DFT results

corundum (Al₂O₃), complex formed by a hafnium atom occupying an aluminum lattice site and a hafnium atom occupying an aluminum lattice site (HfAl–HfAl), charge 0, spin 1, about Ci symmetry, nucleus: O with 3 Al at 1.84 to 2.11 Å and 1 Hf at 2.11 Å, 2.11 Å from the atom with the most spin, mean of 2 alike
functional: PBEsol on HSE06 geometries
remark: the ground state is unsure
isotropic hyperfine parameter a for ¹⁷O: -0.97 MHz
electron–nuclear dipolar coupling constant T for ¹⁷O (A∥ = A_iso + 2T): -2.16 MHz
oxygen-17 quadrupole coupling constant (QCC): 2.53 MHz
spin density integrated over the atom's Voronoi cell: 0.054 electrons

rearranged form of amorphous HfO2 with F, then modified (added HF: 1.7 per nm²), recoil ejection of HfF from the surface, outward normal recoil of the entire HfF group, E = 12.23 eV (4 Hf-F + 1 Hf-O bonds to the substrate, Hf depth 1.84 Å from the topmost atom), 1.19 nm² lateral cell, 0 K, 1 trajectory
functional: r2SCAN molecular dynamics
remark: may be off, as the trajectory didn't conserve energy well; a learned potential made the glass
ejection angle from the surface normal as the HfF₄ clears the surface: 28 degrees
surface-parallel component of the HfF₄ translational energy at escape: 0.24 eV
internal kinetic energy E_kin,int of HfF₄ on clearing the surface: 0.76 eV
slab kinetic energy as HfF₄ clears the surface: 2.99 eV
max. displacement in the slab as the HfF₄ group gets clear: 3.17 Å

the reaction NbI5* → NbI4* + I* on Si-terminated NbSi2(10-12) precovered with 9.8 H per nm², 1.53 nm² cell
functional: r2SCAN+rVV10//rev-vdW-DF2
remark: the same calculation in rev-vdW-DF2 missed its lab check on clean surfaces' barriers; the surface itself rearranges; the layer rearranges into a higher form than its reference, and a lower one may exist
forward activation barrier from the adsorbed reactant: 0.20 eV
TS energy shift, covered minus clean surface, gas-referenced: 1.59 eV

amorphous SiO2 with 4.1 F per nm², C atom (bonded to 3 H and O; one of 4 alike) of intact adsorbed Hf(OMe)4, coverage 0.69 per nm²
functional: r2SCAN ΔSCF on r2SCAN+rVV10 geometries
remark: not checked against measurements; one small patch, and a learned potential made the glass; the surface is metastable, as it has a lower form; at best metastable, as a reacted form is lower
C 1s core-electron binding energy shift (ΔCEBE) from C bonded to 3 H and O in an isolated Hf(OMe)4 molecule: 0.39 eV
initial-state part of the C 1s shift (relative to C bonded to 3 H and O in gaseous Hf(OMe)4): 1.01 eV
final-state (screening) part of the C 1s shift (relative to C bonded to 3 H and O in gaseous Hf(OMe)4): -0.62 eV

Si diffusion along the Σ9 (221)[1-10] symmetric tilt grain boundary in fcc Ir
functional: RPBE
remark: the same calculation in r2SCAN missed its lab check
energy of substitutional Si above the most favourable Si configuration there: 0.13 eV
energy of the Si–vacancy pair on the Ir lattice sites above the Si ground-state configuration there: 1.15 eV
energy penalty for Si as an interstitial or interstitialcy relative to its most stable state there: 0.00 eV

amorphous oxide of In and Ga in the atomic ratio 1:2, In atom (bonded to 6 O; to 5 O without the defect; 3.44 Å from the defect) at an O vacancy holding one H (charge +1; as H on metal; the missing O was bonded to 3 Ga; nearest metals Ga at 1.9 Å, Ga at 1.9 Å, Ga at 2.6 Å, In at 3.2 Å and Ga at 3.3 Å)
functional: r2SCAN
remark: not checked against measurements; a learned potential made the glass; without the cell's charged background, about 0.2 eV higher per unit of positive charge; with the core hole its sign may differ
initial-state In 1s core-level shift (CLS) from the mean In binding energy in the defect-free film: -0.47 eV
initial-state chemical shift of the In 1s XPS binding energy from the same atom's defect-free value: -0.15 eV

amorphous Ga-Zn oxide (Ga:Zn = 1:2), O atom (bonded to 4 Zn; 3.09 Å from the defect) at an O vacancy holding one H (charge -1; as H on metal; the missing O was bonded to 1 Ga and 2 Zn; nearest metals Zn at 1.4 Å, Ga at 1.6 Å, Zn at 2.3 Å, Zn at 3.2 Å and Zn at 3.3 Å)
functional: HSE06 on r2SCAN geometries
remark: such values missed their lab check; a learned potential made the glass; metals trap two of the electrons, and in HSE06 such forms are almost never as stable as charge +1
¹⁷O QCC (C_Q): 3.04 MHz

cubic Al [Fm-3m], osmium on a lattice site (OsAl)
functional: RPBE on r2SCAN geometries
remark: not checked against measurements
solution energy of Os relative to bulk Os: -1.04 eV

a-InGaZnO (In:Ga:Zn = 1:2:1), O atom (bonded to 2 In, 1 Ga and 1 Zn; 4.00 Å from the defect) at an O vacancy (charge 0; the missing O was bonded to 2 Ga and 1 Zn; nearest metals Zn at 1.6 Å, Ga at 1.7 Å, Ga at 2.3 Å, Ga at 2.8 Å and Zn at 3.7 Å)
functional: LAK on r2SCAN geometries
remark: such values missed their lab check; a learned potential made the glass
¹⁷O QCC (C_Q): 2.23 MHz

argutite (GeO₂), complex formed by a fluorine atom occupying an oxygen lattice site and a silicon atom occupying a germanium lattice site (FO–SiGe), charge +1, atom: Si with 5 O at 1.70 to 1.77 Å and 1 F at 2.10 Å, part of the defect
functional: r2SCAN ΔSCF
remark: such values missed their lab check; the frozen core may make Si's shifts 10 to 20% too large
Si 2p core-level shift with respect to Si_Ge in the 0 charge state: 0.48 eV
initial-state contribution to the Si 2p core-level shift relative to substitutional Si on the Ge site in charge state 0: 0.40 eV
core-hole screening contribution to the Si 2p binding-energy shift with respect to substitutional Si_Ge with charge 0: 0.08 eV

wurtzite ZnO with Li on 16.7% of the cation sites and Ga on 16.7% of the cation sites, stress-free, one quasi-random Zn32Li8Ga8O48 cell, uniform polarization reversal through the layered hexagonal structure
functional: r2SCAN+rVV10
remark: not checked against measurements
switching barrier Eb: 72.8 meV per formula unit
energy of the switched state relative to the initial state, with the dopant sites unchanged: 3.4 meV per formula unit
half the switched polarization along c: 86.3 μC/cm2

Pt substituting for Si near the interface of HfO₂/SiO₂ on Si₀.₇₅Ge₀.₂₅(001) pseudomorphically strained to Si, 3.1 Å inside Si₀.₇₅Ge₀.₂₅ from interface 1, the top Si₀.₇₅Ge₀.₂₅ (001) surface capped by SiO₂
functional: HSE06
remark: one site in one model; shallow levels aren't counted
energetically favoured charge state with EF at the top of the Si₀.₇₅Ge₀.₂₅ valence band: 0.00 e
lowest-energy charge state with the Fermi level at the Si₀.₇₅Ge₀.₂₅ CBM: -2 e